Simulation summary

With HSE12+SOC, we obtain for the (100) surface of TaRhCoZn (space group I-4m2) (4.0 Å film) a work function of 4.75 eV.

With DFT (r2SCAN), we obtain for the Bi(Sn) defect in Zr6PdSn2 (space group P31m, no. 157) (substitution level 1/6) a lattice constant a of 7.984 Å, a lattice constant c of 3.622 Å, a mean distance from the doped site to its 9 nearest neighbours of 3.056 Å and a change in volume per atom of 0.568 %.